DFT results

crystal, symmetry, case, theory, remark, result
monoclinic HfO2, P21/c, "N on O's site next to a vacancy of O, on the O site with 4 Hf neighbours at a mean 2.20 Å and the O site with 3 Hf neighbours at a mean 2.08 Å, net spin 0 μB at charge +1 and 1 μB at charge 0", r2SCAN meta-GGA, such energies were too low in their lab check, vertical emission energy if radiative (electron capture at charge +1) 0.25 eV; vertical photoionization energy (electron release from charge 0) 2.47 eV
ordered Hf0.5Zr0.5O2, Pc, "nearest-neighbor H_i–C_O pair, at an O site coordinated by 2 Hf and 1 Zr (mean distance 2.11 Å), magnetic moment 1 μB in charge state 0 and 0 μB in charge state -1, metastable configuration in charge state -1", DD-r2SCAN, one charge is never the lowest (negative U); the host also self-traps holes; such values missed their lab check, vertical emission energy if radiative (hole capture at charge -1) 2.10 eV; vertical photoionization energy (hole release from charge 0) 4.41 eV
HfSiO4, I41/amd, "Fe on Hf's site, net spin 7 μB at charge +1 and 6 μB at charge 0, in a metastable form at charge 0", HISS, such values missed their lab check, vertical emission energy if radiative (electron capture at charge +1) 5.67 eV; vertical photoionization energy (hole release from charge +1) 2.54 eV
wurtzite AlN, P63mc, "vacancy of Al next to a vacancy of N, net spin 0 μB at charge 0 and 1 μB at charge -1", HISS, a lower electronic state was found; such values missed their lab check, vertical emission energy if radiative (electron capture at charge 0) 2.21 eV; vertical photoionization energy (electron release from charge -1) 5.13 eV; vertical emission energy if radiative (hole capture at charge -1) 1.49 eV; vertical photoionization energy (hole release from charge 0) 4.41 eV
4H-silicon carbide, -, "nearest-neighbor H_i–Cl_C pair, C(k) site, total magnetization 0 μ_B (q = +2) and 1 μ_B (q = +1)", DD-r2SCAN, such values missed their lab check, vertical emission energy if radiative (electron capture at charge +2) 0.66 eV; vertical photoionization energy (electron release from charge +1) 1.90 eV; vertical emission energy if radiative (hole capture at charge +1) 1.60 eV; vertical photoionization energy (hole release from charge +2) 2.85 eV
β-gallium(III) oxide, C2/m, "nearest-neighbor V_Ga–Hf_Ga pair, Ga sites: CN = 4 to O, d_avg = 1.84 Å, and CN = 4 to O, d_avg = 1.84 Å, M = 2 μB (q = +2), 1 μB (q = +1)", HISS, one charge is never the lowest (negative U); the pair isn't bound at some charges; the host also self-traps holes; such values missed their lab check, vertical emission energy if radiative (hole capture at charge +1) 0.10 eV; vertical photoionization energy (hole release from charge +2) 4.57 eV
sphalerite-type cadmium telluride, -, "Ru_Cd center, net magnetization 4 μB (q = 0), 3 μB (q = -1)", HISS, such values missed their lab check, vertical emission energy if radiative (electron capture at charge 0) 0.39 eV; vertical photoionization energy (electron release from charge -1) 0.67 eV; vertical emission energy if radiative (hole capture at charge -1) 1.18 eV; vertical photoionization energy (hole release from charge 0) 1.46 eV
zinc-blende SiGe, F-43m, "Ag on Si's site, an ordered alloy, net spin 1 μB at charge 0 and 2 μB at charge -1", r2SCAN meta-GGA, the spin is unsure; such energies were too low in their lab check, vertical emission energy if radiative (electron capture at charge 0) 0.37 eV; vertical photoionization energy (electron release from charge -1) 0.47 eV; vertical emission energy if radiative (hole capture at charge -1) 0.30 eV; vertical photoionization energy (hole release from charge 0) 0.40 eV
monoclinic ZrO2, P21/c, "Tc on Zr's site, net spin 2 μB at charge +1 and 3 μB at charge 0", DD-r2SCAN, the host also self-traps holes; such values missed their lab check, vertical emission energy if radiative (hole capture at charge 0) 0.82 eV; vertical photoionization energy (hole release from charge +1) 3.75 eV
α-aluminum oxide, -, "Ta_i center, N↑ − N↓ equivalent to 2 μB at q = -1 and 1 μB at q = -2, higher-lying local minimum at q = -1", HISS, one charge is never the lowest (negative U); such values missed their lab check, vertical emission energy if radiative (electron capture at charge -1) 1.44 eV; vertical photoionization energy (electron release from charge -2) 3.95 eV; vertical emission energy if radiative (hole capture at charge -2) 5.50 eV; vertical photoionization energy (hole release from charge -1) 8.01 eV
zinc-blende ZnTe, -, "V_Te center, net magnetization 1 μB (q = +1), 0 μB (q = 0)", HISS, one charge is never the lowest (negative U); such values missed their lab check, vertical emission energy if radiative (electron capture at charge +1) 0.45 eV; vertical photoionization energy (hole release from charge +1) 2.19 eV
cubic diamond (carbon), -, "Se_C center, net magnetization 0 μB (q = +2), 1 μB (q = +1)", HSE06 hybrid DFT, such energies were too low in their lab check, vertical emission energy if radiative (electron capture at charge +2) 1.86 eV; vertical photoionization energy (electron release from charge +1) 3.04 eV; vertical emission energy if radiative (hole capture at charge +1) 2.26 eV; vertical photoionization energy (hole release from charge +2) 3.43 eV
hexagonal lanthana, P-3m1, "C_O center, N↑ − N↓ equivalent to 0 μB at q = +4 and 1 μB at q = +3, higher-lying local minimum at q = +3", r2SCAN meta-GGA, it has rearranged away from the named sites; one charge is never the lowest (negative U); such energies were too low in their lab check, vertical emission energy if radiative (electron capture at charge +4) 0.43 eV; vertical photoionization energy (electron release from charge +3) 2.95 eV
cassiterite (stannic oxide), -, "V_O center, net magnetization 1 μB (q = +1), 0 μB (q = 0)", DD-r2SCAN, such values missed their lab check, vertical emission energy if radiative (electron capture at charge +1) 0.08 eV; vertical photoionization energy (electron release from charge 0) 1.87 eV; vertical emission energy if radiative (hole capture at charge 0) 2.12 eV; vertical photoionization energy (hole release from charge +1) 3.91 eV
wurtzite gallium(III) nitride, P63mc, "nearest-neighbor V_Ga–In_Ga pair, N↑ − N↓ equivalent to 2 μB at q = -1 and 1 μB at q = -2, higher-lying local minimum at q = -2", HSE06 hybrid DFT, such energies were too low in their lab check, vertical emission energy if radiative (electron capture at charge -1) 0.77 eV; vertical photoionization energy (electron release from charge -2) 1.86 eV; vertical emission energy if radiative (hole capture at charge -2) 1.35 eV; vertical photoionization energy (hole release from charge -1) 2.45 eV
cubic magnesia, Fm-3m, "Au_Mg center, net magnetization 1 μB (q = 0), 0 μB (q = -1)", r2SCAN meta-GGA, such energies were too low in their lab check, vertical emission energy if radiative (electron capture at charge 0) 1.58 eV; vertical photoionization energy (electron release from charge -1) 4.15 eV; vertical emission energy if radiative (hole capture at charge -1) 1.54 eV; vertical photoionization energy (hole release from charge 0) 4.11 eV